Computed values

the reactant complex of the gas-phase ligand exchange SnCl2 + Zn(C2H5)2 → Sn(C2H5)Cl + Zn(C2H5)Cl (singlet) was studied in ωB97X-D3(BJ), where its relative entropy at 298 K and 1 bar (vs. separated reactants) equals -178.2 J/(mol K), its additional inter-reactant Sn–C bond distance equals 3.03 Å, its Mayer bond order (MBO) of the additional Sn–C bond linking the reactants equals 0.14 and its Hirshfeld group charge Q of the atoms originating from the first reactant equals 0.09 e. Within optB88-vdW//rev-vdW-DF2, the reaction Ir(MeCp)(chd)* → Ir(cyclo[C(CH2)CHCHCHCH])(chd)* + H* on Ir(111) (chd: 1,3-cyclohexadiene) (remark: this method puts whole depositions too far uphill) is found to have a Δ_rE for separately adsorbed species of -2.63 eV. Within r²SCAN-D4//PBE0-D3(BJ), the gas-phase reaction Pt(nacnac)2 → Pt(nacnac) + nacnac (nacnac: N,N'-dimethyl-2,4-pentanediiminato) (remark: not checked against measurements) is found to have a bond dissociation enthalpy (BDE) at 298 K of 401.2 kJ mol⁻¹. monoclinic (P21/c) HfO2 with Sr on 6.25% of the cation sites and compensating vacancies on 3.12% of the O sites, with the dopants filling adjacent cation planes in turn, normal to the polar phase's b axis (stress-free, Hf30Sr2O62 cell) was studied in HSE06 on r²SCAN+rVV10 geometries (remark: not checked against measurements), where its energy referenced to the polar Pca21 structure equals -45.1 meV per formula unit.